* ordered In0.5Al0.5N (I-42d), (110) face, 6.6 Å film: rev-vdW-DF2 ionization potential 5.44 eV
* YAlO3 (R-3c), (11-20) surface, 7.9 Å film: optB88-vdW ionization potential 6.62 eV